Calculated properties

Task: estimate the transition-state theory on rev-vdW-DF2//r²SCAN+rVV10 (no better than guessing on published processes) result for the initial uptake of tricarbonyl(trimethylenemethane)ruthenium after the inhibitor butanethiol (100 Pa; a full layer wherever it stays) on TiN(100) (bare) versus OH-terminated a-SiO$_2$ at 4.1 per nm² (precursor supplied at 10 Pa) (remark: this method missed its lab check on sticking probabilities; first steps on ideal surfaces, not a film's selectivity; one patch of a glass that a learned potential made; the reference surface relaxed to a lower form; the slab has a lower form; this approach missed its lab check on selectivity; uptake on TiN(100) may be too low).
Answer: log₁₀ of the uptake-rate ratio of TiN(100) to SiO$_2$ at 150 °C -58.4